Crystal	Space group	Method	Longest Nb bond length in the first coordination shell [Å]
Mo3 Nb1 S8	Imm2	PBE+D3(BJ)	2.444